First-principles data

r2SCAN run on CuGaSi2As4 in I-42m, neutral Cu vacancy finished: ΔM_tot per vacancy = 0.00 Bohr magnetons
r2SCAN run on K2HgCd2Te4 in Ibam, neutral Cd vacancy finished: ΔM_tot per vacancy = 0.00 Bohr magnetons
r2SCAN run on 27H-silicon carbide in P3m1, neutral Si vacancy defect finished: ΔM_tot per vacancy = 0.22 Bohr magnetons
r2SCAN run on BiFeBr4 in P4/nnc, neutral Bi vacancy defect finished: ΔM_tot per vacancy = 0.00 Bohr magnetons
r2SCAN run on TiNiRh2 in Cmcm, neutral Ti vacancy defect finished: ΔM_tot per vacancy = 1.6 Bohr magnetons
r2SCAN run on ScPdSn in F-43m, neutral Sn vacancy defect finished: ΔM_tot per vacancy = 0.00 Bohr magnetons
r2SCAN run on aluminum phosphide in Pbam, neutral Al vacancy defect finished: ΔM_tot per vacancy = 0.00 Bohr magnetons
r2SCAN run on NaSr15Ir8Ta8O48 in R3, neutral O vacancy finished: ΔM_tot per vacancy = 0.88 Bohr magnetons
r2SCAN run on B2 iron rhodium, neutral Fe vacancy defect finished: ΔM_tot per vacancy = -2.82 Bohr magnetons
r²SCAN+U run on Lu2Co(SeO4)2(TeO3)2 in P-1, neutral O vacancy defect finished: ΔM_tot per vacancy = 0.00 Bohr magnetons
r²SCAN+rVV10 run on Bi2SiO4 in Ccce, neutral Bi vacancy defect finished: ΔM_tot per vacancy = 0.00 Bohr magnetons
r2SCAN run on Cu2B2O3I2 in C2, neutral Cu vacancy defect finished: ΔM_tot per vacancy = 0.00 Bohr magnetons
r2SCAN run on NbO(AsO4) in P4/n, neutral O vacancy defect finished: ΔM_tot per vacancy = 0.00 Bohr magnetons
r²SCAN+rVV10 run on Mn2GeTe4 in Pnma, neutral Ge vacancy defect finished: ΔM_tot per vacancy = 0.19 Bohr magnetons
r2SCAN run on Zr3TeO8 in P21/c, neutral Zr vacancy finished: ΔM_tot per vacancy = 0.00 Bohr magnetons
r2SCAN run on ThTiO4 in I4_1/a, neutral O vacancy defect finished: ΔM_tot per vacancy = 0.00 Bohr magnetons
r2SCAN run on PtRhO4 in P2/m, neutral O vacancy defect finished: ΔM_tot per vacancy = -0.18 Bohr magnetons
r²SCAN+U run on Mg2HfTiO6 in R3, neutral O vacancy defect finished: ΔM_tot per vacancy = 0.00 Bohr magnetons
r2SCAN run on BaMg2Bi2 in P-3m1, neutral Mg vacancy defect finished: ΔM_tot per vacancy = 0.80 Bohr magnetons
PBEsol run on LuHfN2 in R-3m, neutral N vacancy defect finished: ΔM_tot per vacancy = 0.00 Bohr magnetons
r2SCAN run on 1:2 ordered perovskite barium zinc tantalate, neutral O vacancy defect finished: ΔM_tot per vacancy = 0.00 Bohr magnetons
r2SCAN run on lithium nitridotungstate in P4_2/nmc, neutral N vacancy defect finished: ΔM_tot per vacancy = 1 Bohr magnetons
r2SCAN run on Li12Ag36Po5Te2 in P-3, neutral Li vacancy defect finished: ΔM_tot per vacancy = 0.00 Bohr magnetons
PBEsol run on Al12Zr35N25 in C2/m, neutral Al vacancy defect finished: ΔM_tot per vacancy = 0.00 Bohr magnetons